| Crystal | Space group | Functional | Cell volume per atom [Å³/atom] |
|---|---|---|---|
| monoclinic Ba$_6$Se$_5$ | C2/m | r²SCAN | 39.9 |
| CuSnSb | F-43m | r2SCAN+SOC | 23.0 |
| hexagonal Cu$_5$Al | P$\bar{6}$2m | PBEsol | 11.7 |
| tetragonal KNaAuAsO$_4$ | I$\bar{4}$ | optB86b-vdW | 15.3 |
| tetragonal Ta$_3$Mn | P4/mmm | r²SCAN | 16.2 |
| orthorhombic Ca$_2$Ni$_4$Al$_3$Ga | C222 | MACE-MPA-0 (machine-learned potential) | 16.9 |
| SrCaMoAgO6 | Cm | r²SCAN | 13.4 |
| Tl2ZrBr6 | R-3 | r2SCAN+rVV10 | 31.7 |
| orthorhombic La$_6$Ag$_3$Au | Amm2 | BEEF-vdW | 30.3 |
| orthorhombic TaRhZn$_2$ | Cmm2 | r²SCAN | 14.8 |
| hexagonal BaMg$_6$Ag$_4$ | P$\bar{6}$m2 | PBEsol | 22.2 |
| rhombohedral Sc$_2$GeSe | R$\bar{3}$m | PET-OMat-S (machine-learned potential) | 21.0 |
| orthorhombic La$_4$Ag$_6$CuNi | Fmm2 | r²SCAN | 23.6 |
| tetragonal Ag$_8$Sn | I4/mmm | MS-B86bl | 17.8 |
| orthorhombic La$_4$AsPTe$_2$ | Pmm2 | r²SCAN | 31.5 |
| LaPdCuSn2 | P21/m | PET-OMat-S (machine-learned potential) | 22.6 |